Relaxed structures from a DFT study of these cases:
- interstitial P in TaC (Fm-3m); P takes a site of C and pushes that atom out
- a neutral C vacancy in TaC (Fm-3m)
- P trapped at a vacancy of C in TaC (Fm-3m)
- a neutral Ta vacancy in TaC (Fm-3m)
- P trapped at a vacancy of Ta in TaC (Fm-3m)
- P migration by the interstitial mechanism in TaC (Fm-3m); at rest P takes a site of C and pushes that atom out

They can include metastable forms, forms that only their symmetry keeps from distorting, and reference structures, such as a clean host or a free molecule. Many lattices were held, and may come from another functional. Learned potentials proposed many of the starting structures, and made any amorphous part.

A supercell (64 C, 1 P and 64 Ta atoms), relaxed in r2SCAN:
129
Lattice="0 8.9341 8.9341 8.9341 0 8.9341 8.9341 8.9341 0" pbc="T T T"
Ta 2.237 0.008 2.231
C 2.21 2.234 2.227
C 6.721 6.705 2.236
Ta 8.928 6.687 2.241
C 8.934 8.928 2.227
P 4.325 4.502 2.38
C 3.071 4.914 3.639
Ta 4.469 0.013 4.468
C 4.473 2.234 4.49
C 2.161 4.342 4.529
C 6.798 4.464 4.496
Ta 6.714 6.73 4.477
C 8.95 6.7 4.464
C 4.553 6.764 4.501
C 6.708 8.942 4.468
Ta 8.946 8.936 4.464
C 11.175 8.898 4.459
Ta 11.124 11.044 4.512
Ta 6.702 11.163 4.476
C 8.918 11.155 4.46
Ta 4.741 4.419 4.766
C 6.716 2.221 6.714
C 8.959 4.462 6.679
Ta 0.026 6.701 6.677
C 2.238 6.697 6.692
Ta 4.458 6.685 6.709
C 6.715 6.712 6.714
Ta 8.952 6.712 6.683
C 11.171 6.701 6.688
Ta 13.393 6.687 6.704
Ta 2.243 8.932 6.688
C 4.475 8.932 6.701
Ta 6.708 8.931 6.702
C 8.932 8.933 6.703
Ta 11.162 8.94 6.694
C 13.408 8.928 6.701
C 6.701 11.164 6.705
Ta 8.939 11.159 6.695
C 11.174 11.157 6.714
Ta 13.4 11.169 6.73
Ta 6.721 13.406 6.71
C 8.934 13.398 6.7
C 4.479 4.457 6.824
Ta 6.78 4.482 6.782
Ta 11.129 13.378 6.775
C 11.137 4.46 8.842
C 8.921 2.222 8.92
Ta 8.855 4.491 8.852
C 4.463 6.706 8.945
Ta 6.693 6.712 8.941
C 8.92 6.714 8.92
Ta 11.158 6.728 8.926
C 13.397 6.704 8.914
C 2.231 8.923 8.926
Ta 4.466 8.937 8.934
C 6.7 8.935 8.936
Ta 8.928 8.925 8.933
C 11.166 8.94 8.925
Ta 13.406 8.943 8.929
C 15.641 8.939 8.928
C 4.462 11.165 8.931
Ta 6.704 11.159 8.926
C 8.928 11.164 8.933
Ta 11.156 11.167 8.933
Ta 15.635 11.158 8.934
C 6.706 13.402 8.929
Ta 8.925 13.409 8.91
Ta 13.4 13.404 8.946
C 8.934 15.635 8.927
Ta 8.934 17.852 8.929
C 6.67 4.464 8.966
C 13.399 11.167 8.95
C 11.164 13.405 8.956
Ta 11.169 15.635 8.951
Ta 10.868 4.419 10.905
C 11.134 6.763 11.084
Ta 13.482 6.934 11.089
Ta 4.49 11.018 11.14
C 8.811 4.457 11.157
Ta 4.462 6.731 11.178
C 6.691 6.707 11.17
Ta 8.923 6.688 11.177
C 4.466 8.885 11.169
Ta 6.699 8.938 11.173
C 8.932 8.932 11.161
Ta 15.638 8.942 11.167
Ta 11.158 8.952 11.166
C 13.389 9.023 11.179
Ta 13.392 11.142 11.174
C 6.704 11.164 11.172
Ta 8.926 11.183 11.171
C 11.158 11.173 11.167
C 15.62 11.168 11.169
Ta 17.843 11.164 11.165
Ta 6.787 13.395 11.152
C 8.947 13.402 11.162
Ta 11.159 13.393 11.157
C 13.382 13.411 11.188
Ta 15.625 13.403 11.167
C 11.163 15.634 11.159
C 8.942 6.699 13.398
Ta 11.205 6.705 13.359
C 6.707 8.924 13.403
Ta 8.946 8.932 13.387
C 11.174 8.928 13.394
Ta 13.398 8.951 13.412
Ta 6.737 11.134 13.413
C 8.95 11.152 13.398
Ta 11.169 11.178 13.397
C 13.402 11.173 13.41
Ta 8.946 13.386 13.42
C 11.179 13.407 13.392
Ta 13.412 13.397 13.407
C 15.615 13.403 13.404
Ta 17.8 13.382 13.444
C 13.41 15.634 13.407
Ta 15.619 15.64 13.401
Ta 11.187 15.651 13.384
Ta 6.711 8.924 15.629
C 8.937 8.929 15.63
Ta 8.945 11.15 15.625
C 11.171 11.151 15.62
Ta 13.397 11.184 15.642
Ta 11.157 13.386 15.623
C 13.41 13.4 15.624
C 15.641 15.636 15.635
Ta 11.159 11.135 17.832
Ta 13.415 13.393 17.785
Ta 15.642 15.644 17.86

A supercell (64 C, 1 P and 64 Ta atoms), relaxed in r2SCAN:
129
Lattice="0 8.9341 8.9341 8.9341 0 8.9341 8.9341 8.9341 0" pbc="T T T"
Ta 6.688 6.688 0.022
Ta 0.018 2.232 2.229
C 2.195 2.196 2.193
C 6.701 6.69 2.246
Ta 8.912 6.687 2.247
C 8.911 8.921 2.226
C 4.418 4.35 2.372
C 4.971 3.352 3.349
C 4.418 2.375 4.347
P 2.325 4.439 4.436
C 8.952 6.705 4.477
Ta 11.176 6.73 4.473
C 4.479 6.828 4.502
Ta 6.739 6.754 4.477
Ta 8.939 8.938 4.463
C 11.176 8.86 4.455
C 6.704 8.967 4.466
Ta 11.095 10.959 4.467
C 8.914 11.171 4.463
C 6.837 4.571 4.569
Ta 4.686 4.779 4.777
Ta 6.688 0.025 6.685
Ta 4.472 2.223 6.694
C 6.701 2.248 6.688
Ta 8.912 2.249 6.685
C 8.952 4.479 6.702
Ta 11.176 4.475 6.727
C 2.218 6.723 6.721
C 6.722 6.737 6.734
Ta 8.945 6.706 6.703
C 11.172 6.705 6.702
Ta 13.407 6.726 6.724
C 8.94 8.939 6.703
Ta 11.175 8.928 6.695
C 4.462 8.973 6.681
Ta 6.706 8.954 6.696
C 13.401 8.95 6.688
C 6.703 11.179 6.696
Ta 8.943 11.174 6.693
C 11.169 11.173 6.694
C 8.931 13.408 6.716
C 4.479 4.504 6.825
Ta 6.739 4.48 6.751
Ta 4.466 6.799 6.797
Ta 11.149 13.428 6.869
C 4.443 11.139 8.844
C 8.911 2.229 8.919
Ta 8.939 4.466 8.936
C 11.176 4.458 8.857
C 8.94 6.705 8.936
Ta 11.175 6.697 8.925
C 13.401 6.691 8.948
C 2.208 8.923 8.92
Ta 4.485 8.88 8.877
C 6.709 8.925 8.923
Ta 8.922 8.933 8.93
C 11.166 8.931 8.928
Ta 13.411 8.922 8.92
C 15.624 8.929 8.927
Ta 17.833 8.934 8.931
Ta 6.704 11.167 8.939
C 8.933 11.161 8.927
Ta 11.177 11.165 8.926
C 13.402 11.161 8.924
Ta 15.623 11.171 8.95
Ta 8.911 13.393 8.949
C 8.923 15.636 8.941
Ta 11.154 15.634 8.942
C 6.704 4.469 8.964
C 4.462 6.683 8.97
Ta 6.706 6.699 8.951
C 6.694 13.395 8.963
C 11.153 13.399 8.99
Ta 13.397 13.402 8.951
Ta 4.32 10.932 10.929
Ta 11.094 4.47 10.956
C 4.443 8.846 11.137
C 6.768 11.082 11.079
Ta 11.17 13.395 11.146
C 8.914 4.465 11.169
C 6.704 6.699 11.176
Ta 8.943 6.696 11.171
C 11.169 6.697 11.171
Ta 13.406 6.697 11.154
Ta 6.704 8.942 11.165
C 8.933 8.93 11.159
Ta 11.177 8.929 11.162
C 13.402 8.927 11.158
Ta 15.623 8.952 11.169
Ta 8.97 11.163 11.161
C 11.165 11.162 11.159
Ta 13.371 11.172 11.169
C 15.625 11.16 11.158
Ta 6.715 13.34 11.239
C 8.929 13.396 11.174
C 13.404 13.392 11.191
Ta 15.64 13.388 11.189
C 11.154 15.611 11.173
Ta 13.398 15.628 11.161
Ta 11.127 17.819 11.158
Ta 6.715 11.242 13.338
C 8.931 6.719 13.406
Ta 11.149 6.871 13.425
C 6.694 8.965 13.392
Ta 8.911 8.951 13.391
C 11.153 8.992 13.396
Ta 13.397 8.954 13.399
Ta 11.17 11.148 13.393
C 8.928 11.176 13.393
C 13.403 11.194 13.39
Ta 15.64 11.192 13.385
Ta 8.938 13.404 13.401
C 11.178 13.405 13.403
Ta 13.419 13.418 13.415
C 15.601 13.417 13.414
Ta 17.743 13.422 13.419
C 13.406 15.647 13.409
Ta 15.638 15.63 13.403
Ta 13.408 17.859 13.402
C 8.923 8.944 15.633
Ta 11.154 8.944 15.632
C 11.154 11.176 15.608
Ta 13.398 11.164 15.626
C 13.406 13.412 15.645
Ta 15.638 13.405 15.627
Ta 17.851 15.646 15.643
C 15.628 15.651 15.649
Ta 11.127 11.161 17.816
Ta 13.408 13.405 17.856

A supercell (63 C, 1 P and 64 Ta atoms), relaxed in r2SCAN:
128
Lattice="0 8.9341 8.9341 8.9341 0 8.9341 8.9341 8.9341 0" pbc="T T T"
Ta 0 0 0
Ta 4.469 4.468 0.002
P 2.233 2.233 2.233
C 4.474 4.474 2.232
C 6.7 6.7 2.233
C 8.926 8.926 2.235
Ta 4.468 0.001 4.469
C 4.474 2.232 4.475
Ta 0.001 4.469 4.469
C 2.232 4.474 4.475
Ta 4.466 4.466 4.467
C 6.704 4.468 4.469
Ta 8.936 4.467 4.467
C 4.468 6.704 4.469
Ta 6.697 6.697 4.485
C 8.932 6.697 4.469
C 6.697 8.932 4.469
Ta 8.931 8.931 4.465
C 11.167 8.927 4.474
C 8.927 11.167 4.474
Ta 11.168 11.168 4.652
C 6.7 2.233 6.701
C 4.468 4.468 6.705
Ta 6.697 4.485 6.698
C 8.932 4.468 6.697
C 2.233 6.7 6.7
Ta 4.484 6.697 6.698
C 6.7 6.7 6.7
Ta 8.915 6.703 6.703
C 11.167 6.7 6.7
C 4.468 8.932 6.697
Ta 6.703 8.915 6.703
C 8.932 8.932 6.703
Ta 11.164 8.943 6.707
C 13.402 8.932 6.704
C 6.7 11.167 6.7
Ta 8.943 11.164 6.707
Ta 13.389 11.17 6.707
C 8.932 13.402 6.704
Ta 11.17 13.39 6.708
C 11.167 11.167 6.765
C 8.926 2.234 8.926
C 6.697 4.468 8.932
Ta 8.931 4.465 8.932
C 11.167 4.473 8.928
C 4.468 6.697 8.932
Ta 6.703 6.703 8.916
C 8.932 6.702 8.932
Ta 11.164 6.706 8.943
C 13.402 6.703 8.932
C 2.234 8.926 8.926
Ta 4.465 8.931 8.932
C 6.702 8.932 8.932
Ta 8.936 8.936 8.937
C 11.168 8.935 8.936
Ta 13.398 8.933 8.934
C 15.63 8.932 8.932
C 4.473 11.167 8.927
Ta 6.706 11.164 8.943
C 8.935 11.168 8.936
Ta 11.166 11.167 8.908
C 13.398 11.167 8.937
Ta 15.627 11.164 8.945
C 6.703 13.402 8.932
Ta 8.933 13.398 8.934
C 11.167 13.398 8.937
Ta 13.401 13.401 8.937
C 8.932 15.63 8.932
Ta 11.164 15.627 8.945
C 8.927 4.473 11.168
Ta 11.168 4.651 11.169
C 6.7 6.7 11.168
Ta 8.943 6.706 11.165
Ta 13.389 6.707 11.171
C 11.167 6.764 11.167
C 4.473 8.927 11.168
Ta 6.706 8.943 11.165
C 8.935 8.935 11.168
Ta 11.166 8.908 11.167
C 13.398 8.936 11.168
Ta 15.627 8.944 11.165
Ta 4.651 11.168 11.169
C 6.764 11.167 11.167
Ta 8.908 11.166 11.167
C 11.167 11.167 11.168
Ta 13.426 11.168 11.168
C 15.57 11.167 11.168
Ta 17.683 11.166 11.166
Ta 6.707 13.39 11.171
C 8.936 13.398 11.168
Ta 11.168 13.427 11.168
C 13.399 13.399 11.167
Ta 15.628 13.391 11.171
Ta 8.945 15.627 11.165
C 11.167 15.57 11.168
Ta 13.391 15.628 11.171
Ta 11.166 17.683 11.166
C 8.932 6.703 13.403
Ta 11.17 6.707 13.39
C 6.703 8.932 13.403
Ta 8.933 8.933 13.399
C 11.167 8.936 13.399
Ta 13.401 8.936 13.401
Ta 6.707 11.17 13.39
C 8.936 11.167 13.399
Ta 11.168 11.168 13.427
C 13.399 11.166 13.399
Ta 15.628 11.17 13.392
C 11.166 13.399 13.399
Ta 13.398 13.398 13.399
C 15.632 13.402 13.403
Ta 11.17 15.628 13.392
C 13.402 15.632 13.403
Ta 15.631 15.631 13.419
C 8.932 8.932 15.63
Ta 11.164 8.944 15.628
Ta 8.945 11.164 15.628
C 11.167 11.167 15.571
Ta 13.391 11.17 15.628
Ta 11.17 13.391 15.629
C 13.402 13.402 15.632
Ta 15.631 13.419 15.632
Ta 13.419 15.631 15.632
C 15.634 15.634 15.635
Ta 17.85 15.637 15.637
Ta 15.637 17.85 15.637
Ta 11.166 11.166 17.684
Ta 15.637 15.637 17.85

A supercell (64 C, 1 P and 63 Ta atoms), relaxed in r2SCAN:
128
Lattice="0 8.9341 8.9341 8.9341 0 8.9341 8.9341 8.9341 0" pbc="T T T"
C 8.95 8.919 2.079
C 2.234 2.236 2.234
C 4.466 4.467 2.234
C 6.697 6.701 2.232
Ta 8.931 6.643 2.29
C 4.468 2.234 4.468
C 2.234 4.467 4.466
Ta 4.465 4.469 4.465
C 6.698 4.466 4.468
C 4.465 6.699 4.465
Ta 6.712 6.704 4.453
C 8.935 6.7 4.474
Ta 11.156 6.71 4.468
Ta 4.476 8.932 4.476
C 6.708 8.936 4.458
Ta 8.931 8.935 4.487
C 11.17 8.933 4.472
Ta 6.708 11.163 4.459
C 8.933 11.162 4.454
Ta 11.161 11.156 4.465
Ta 8.937 13.389 4.477
C 6.7 2.233 6.7
Ta 8.932 2.207 6.726
C 4.468 4.466 6.698
Ta 6.702 4.473 6.702
C 8.933 4.468 6.705
Ta 11.163 4.457 6.712
C 2.232 6.701 6.697
Ta 4.454 6.703 6.712
C 6.694 6.7 6.694
Ta 8.939 6.708 6.669
C 11.169 6.699 6.697
Ta 13.396 6.706 6.713
C 4.458 8.936 6.708
Ta 6.692 8.928 6.691
C 8.927 8.938 6.688
Ta 11.156 8.943 6.673
C 13.402 8.937 6.703
Ta 4.458 11.164 6.708
C 6.692 11.174 6.692
Ta 8.935 11.167 6.697
C 11.171 11.174 6.694
Ta 13.401 11.164 6.705
C 8.932 13.413 6.707
Ta 11.163 13.4 6.713
Ta 6.726 2.207 8.932
C 8.938 2.232 8.938
Ta 11.137 2.282 8.933
C 6.705 4.468 8.933
Ta 8.924 4.522 8.924
C 11.166 4.476 8.932
Ta 2.29 6.643 8.931
C 4.474 6.7 8.935
Ta 6.669 6.708 8.94
C 8.927 6.721 8.927
Ta 11.185 6.682 8.93
C 13.391 6.703 8.934
Ta 15.586 6.731 8.939
C 2.079 8.919 8.949
Ta 4.488 8.935 8.931
C 6.688 8.938 8.927
Ta 8.934 8.935 8.934
C 11.146 8.94 8.931
Ta 13.346 8.945 8.928
C 15.635 8.929 8.936
C 4.454 11.162 8.933
Ta 6.697 11.167 8.934
C 8.929 11.179 8.929
Ta 11.163 11.2 8.93
C 13.4 11.164 8.932
Ta 4.477 13.389 8.937
C 6.707 13.413 8.932
Ta 8.933 13.376 8.933
C 11.168 13.393 8.935
Ta 13.413 13.389 8.936
C 8.948 15.789 8.948
P 9.19 17.613 9.191
Ta 8.932 2.282 11.137
C 8.931 8.94 11.146
Ta 15.584 8.941 11.143
Ta 6.713 4.458 11.162
C 8.932 4.476 11.166
Ta 11.154 4.481 11.155
Ta 4.468 6.71 11.156
C 6.697 6.699 11.169
Ta 8.93 6.682 11.185
C 11.167 6.701 11.167
Ta 13.402 6.714 11.155
C 4.472 8.933 11.17
Ta 6.673 8.942 11.157
Ta 11.187 8.922 11.187
C 13.39 8.934 11.164
Ta 4.465 11.156 11.161
C 6.694 11.174 11.171
Ta 8.93 11.2 11.163
C 11.169 11.169 11.169
Ta 13.405 11.155 11.162
C 15.635 11.168 11.166
Ta 6.714 13.4 11.162
C 8.935 13.393 11.168
Ta 11.157 13.415 11.158
C 13.404 13.399 11.17
C 11.171 15.632 11.172
Ta 11.222 17.858 11.222
Ta 8.928 8.945 13.346
Ta 6.713 6.706 13.395
C 8.934 6.703 13.391
Ta 11.155 6.714 13.403
C 6.703 8.937 13.403
C 11.164 8.934 13.39
Ta 6.705 11.164 13.401
C 8.932 11.164 13.4
Ta 11.162 11.155 13.405
C 13.401 11.168 13.401
Ta 8.936 13.388 13.413
C 11.17 13.399 13.404
Ta 13.401 13.401 13.401
C 15.635 13.401 13.401
C 13.403 15.632 13.403
Ta 13.415 17.863 13.416
Ta 8.938 6.732 15.586
C 8.936 8.929 15.635
Ta 11.142 8.942 15.584
C 11.165 11.168 15.635
C 13.401 13.401 15.635
Ta 15.639 13.414 15.64
C 15.634 15.636 15.634
Ta 15.667 17.863 15.666
